We ran ωB97M-V/SMD//B3LYP-D4 with no outer waters on [AuBr4]− in water (square planar, singlet) and found that its Au-Br bond order (Wiberg) is 0.44.